Computed values

We ran r2SCAN+D3(BJ) on BaTiN2 in I-42d and found that its volume is 17 Å³ per atom.
We ran DFT (LDA) on MnGa in P213 (at 5 GPa) and found that its density of states within about 0.2 eV of the Fermi level is 1.009 states/eV per atom, its spin polarisation near the Fermi level is -24.84 % and its largest spin moment on one atom is 2.213 μB.
We ran DFT-r2SCAN on ordered CdS$_{0.6}$Se$_{0.4}$ in I$\bar{4}$m2 (-2% [001] uniaxial strain) and found that its computed band gap is 1.3 eV.
We ran DFT-PBEsol on Pt3CuAl2 in P4/mmm and found that its density of states within about 0.2 eV of the Fermi level is 0.293 states/eV per atom, its Drude plasma energy (mean over directions) is 6.613 eV, its Drude plasma energy (in the basal plane) is 7.512 eV, its Drude plasma energy (along c) is 4.284 eV, its resistivity times mean free path, ρλ (mean over directions) is 10.49 10⁻¹⁶ Ω m² and its resistivity times mean free path, ρλ (in the basal plane) is 8.061 10⁻¹⁶ Ω m².
We ran HISS on zinc-blende MnN in F-43m and found that its computed band gap is 0.0 eV.
When BiAlF$_{6}$ in R$\bar{3}$ (pressurized to 4 GPa) is calculated with PET-MAD-S 1.6 (machine-learned potential), the lowest optical phonon at the zone centre (negative if imaginary) is 99.20 cm⁻¹.
We ran DFT (LDA) on rock-salt ZnO (-0.5% [001] uniaxial strain) and found that its computed smallest direct gap is 2.665 eV. When unstrained ZnO (P63mc) is measured, the band gap is 3.2 eV (300 K).
When Si$_{4}$S$_{7}$O in P1 is calculated with MACE-MPA-0 (machine-learned potential), the lowest optical phonon at the zone centre (negative if imaginary) is 38.61 cm⁻¹.